Calculated properties

freestanding ZrO2 membrane with (001) faces and 6 cation layers, derived from the polar oIII polymorph (Pca2_1), P ∥ c, 1×2 lateral cell, 2 OH⁻ on the positive end and 2 H⁺ on the negative end, 1 Zr replaced by Nb and 1 O replaced by N per 53 Å² cell, dopants in cation layer 1 counted from the negative face
functional: PBEsol on r2SCAN+rVV10 geometries
remark: the same calculation in r2SCAN+rVV10 missed its lab check
segregation energy from the film's middle (negative if favorable): -1.121 eV per Nb